First-principles data

At the r2SCAN+rVV10 level, Pt adatom on free-standing 1H-WSe2 monolayer with a WSe_6 vacancy, one W removed with all six nearest Se (where it lands, in a periodic sheet of 74 atoms) shows a highest filled level relative to the vacuum (on the atom's side) of -5.30 eV and a lowest empty level relative to the vacuum (on the atom's side) of -4.87 eV.
At the HSE level, interstitial F in β-Ga2O3 (C2/m) (charge -1) shows a distance from F to Ga (the 2 nearest Ga) of 1.94 Å, a stretching force constant between F and Ga (the 2 nearest Ga) of 5.9 eV/Å², a distance from F to O (the nearest O) of 2.26 Å, a stretching force constant between F and O (the nearest O) of 6.8 eV/Å², a distance from F to O (the 2nd to 3rd nearest O) of 2.34 Å and a stretching force constant between F and O (the 2nd to 3rd nearest O) of 6.2 eV/Å².
According to ωB97M-V//ωB97X-D3(BJ), the gas-phase reaction SiHFCl2⁻ → SiHCl2 + F⁻ (remark: not checked against measurements) has a dissociation energy at 0 K of 3.56 eV.
At the HSE level, an interstitial Cu atom in B-Nb2O5 (C2/c) shows a distance from the Cu atom to its nearest neighbour, O (charge +5) of 1.80 Å, a distance from the Cu atom to its nearest neighbour, O (charge +4) of 1.94 Å, a distance from the Cu atom to its nearest neighbour, O (charge +3) of 1.92 Å, a distance from the Cu atom to its nearest neighbour, O (charge +2) of 1.93 Å, a distance from the Cu atom to its nearest neighbour, O (charge +1) of 1.93 Å and a distance from the Cu atom to its nearest neighbour, O (charge 0) of 1.93 Å.
At the RPBE//rev-vdW-DF2 level, MoO2Br(ads) on β-Mo2N(001) (Mo/N-term.) (remark: the same calculation in rev-vdW-DF2 missed its lab check on binding energies) shows a harmonic free energy of adsorption at 10 Pa (200 °C) of -2.36 eV, a harmonic free energy of adsorption at 10 Pa (300 °C) of -2.05 eV and a harmonic free energy of adsorption at 10 Pa (400 °C) of -1.75 eV.
At the r2SCAN+rVV10 level, Nb in place of Ti at the 180° domain wall on (110) in tetragonal PbTiO3 (with a and b clamped to SrTiO3, charge +1, defect at (0.5, 0.5, 0.5) of the non-polar parent's cell, one defect per 91 Å² of wall) (remark: not checked against measurements) shows a barrier for the same area of wall without the defect of 0.339 eV.
At the LAK on r2SCAN geometries level, a Ga atom (bonded to 5 O; 2.41 Å from the defect) at interstitial H (charge +1; as a hydroxyl; nearest metals Ga at 2.4 Å, In at 2.5 Å, In at 2.7 Å, In at 2.9 Å and In at 3.0 Å) in amorphous-phase InGaZnO4 (remark: such values missed their lab check; a learned potential made the glass) shows a quadrupole coupling C_Q of ⁷¹Ga of 15.0 MHz.
At the r2SCAN + Boltzmann transport with a constant relaxation time level, LaPdCd2 (Cmcm) (r2SCAN structure, axes a < c < b) (remark: this method missed its lab check on Hall coefficients for a constant mean free path; a component's sign depends on the scattering that is assumed; so anisotropic that a polycrystal's value can lie far from the mean) shows an ordinary weak-field Hall coefficient at 295 K (negative if electron-like) (field along a) of -0.585 ×10⁻¹⁰ m³/C, an ordinary weak-field Hall coefficient at 295 K (negative if electron-like) (field along b) of 3.34 ×10⁻¹⁰ m³/C, an ordinary weak-field Hall coefficient at 295 K (negative if electron-like) (field along c) of 2.79 ×10⁻¹⁰ m³/C and an ordinary weak-field Hall coefficient at 295 K (negative if electron-like) (averaged over directions) of 1.85 ×10⁻¹⁰ m³/C.